When Pd substituting for Ag in Ca3Ag2Al7 (R-3m) (1 in 8) is calculated with DFT-r2SCAN, the lattice constant a is 5.597 Å, the lattice constant c is 26.65 Å, the mean distance from the doped site to its 6 nearest neighbours is 2.653 Å and the change in volume per atom is -0.423 %.

We ran r2SCAN+D3(BJ) on P substituting for Se in TiPt2S5Se (P3m1) (1 in 4) and found that its lattice constant a is 3.529 Å, its lattice constant c is 15.77 Å, its mean distance from the doped site to its 3 nearest neighbours is 2.452 Å and its change in volume per atom is -2.707 %.

When Pt_{Zn} in N3 P1 Zn2 (Cmc21) (1 in 12) is calculated with DFT-HSE06, the lattice constant a is 9.407 Å, the lattice constant b is 5.526 Å, the lattice constant c is 4.897 Å, the mean distance from the doped site to its 4 nearest neighbours is 2.210 Å and the change in volume per atom is 1.175 %.

We ran DFT-HSE06 on Ga_{Mg} in ilmenite-type magnesium metasilicate (1 in 14) and found that its lattice constant a is 4.727 Å, its lattice constant c is 13.68 Å, its mean distance from the doped site to its 6 nearest neighbours is 2.215 Å and its change in volume per atom is 1.012 %.